DFT results

At the r2SCAN level, RbBaHfTaO6 in P4/nmm shows a calculated band gap of 3.4 eV.

According to PBE+U, spinel Mn2MgO4 in #141 has a largest atomic moment of 3.37 μB, a magnetisation of 0.00 T and a lead of parallel spins over the best other order of -39 meV per magnetic atom. Experiment gives Mn2MgO4 (phase not stated) a saturation moment per atom of 0.029 μB (4.2 K, approximate).

According to r2SCAN, Be2CoV in #139 has a density of 5.43 g/cm³, a cohesive energy of 4.34 eV/atom and a states at Fermi level of 0.56 per eV per atom.

According to r2SCAN, K2AsF7 in #12 has a volume of 16 Å³ per atom.

According to r2SCAN+rVV10, ScZnCsS3 in #63 has a magnetic moment of 0.0 μB per atom.

At the PBE level, RhSmGe in #62 shows a density of 9.14 g/cm³, an energy above competing phases of -22 meV/atom and a states at Fermi level of 0.56 per eV per atom.

According to r2SCAN+U+rVV10, CsSrCrF5 in I4/mmm has a magnetic moment of 0.0 μB per atom.

According to r2SCAN+U, Mn2BeO4 in #62 has a volume of 10 Å³ per atom.

At the PBE level, Lu3O6B in #2 shows a density of 7.97 g/cm³ and a cohesive energy of 6.96 eV/atom.

According to r2SCAN+rVV10, PbEu3O in #221 has a formation energy of -1.7 eV per atom.

At the PBE level, Gd2NHCl2 in #49 shows a volume of 18 Å³ per atom.

At the r2SCAN level, HfPdS3 in #12 shows a formation energy of -1.1 eV per atom.